Computed values

r²SCAN+rVV10 run on Fm-3m Al(111) on R-3 Y6WO12(10-11) (remark: this method failed a lab check: work of separation) finished: work of separation = 1.38 J/m²